{"compound": "Ba1 Ca6 Mg1", "space_group": "R3̄m, #166", "method": "r²SCAN", "magnitude of the Mg quadrupole coupling constant [MHz]": 3.31, "highest Mg NQR frequency [MHz]": 0.994}
{"compound": "Br2 Cs2 I4 Pu1", "space_group": "C2/m, #12", "method": "r²SCAN+U", "magnitude of the I quadrupole coupling constant [MHz]": 331, "highest I NQR frequency [MHz]": 98.1, "electric field gradient V_zz at Br [×10²¹ V/m²]": 10.2, "bromine electric field gradient (EFG) asymmetry parameter": 0.23, "magnitude of the Br quadrupole coupling constant [MHz]": 75.8, "highest Br NQR frequency [MHz]": 38.2}
{"compound": "C₁₅H₁₅ClCuN₃", "space_group": "Cmc2₁, #36", "method": "r²SCAN+rVV10", "magnitude of the Cl quadrupole coupling constant [MHz]": 9.81, "highest Cl NQR frequency [MHz]": 4.93}
{"compound": "Al2 O6 Sr1 Ti1", "space_group": "C2/c, #15", "method": "r²SCAN", "magnitude of the Al quadrupole coupling constant [MHz]": 2.15, "highest Al NQR frequency [MHz]": 0.577, "electric field gradient V_zz at Ti [×10²¹ V/m²]": -7.49, "titanium electric field gradient (EFG) asymmetry parameter": 0.67, "magnitude of the Ti quadrupole coupling constant [MHz]": 44.7, "highest Ti NQR frequency [MHz]": 9.13}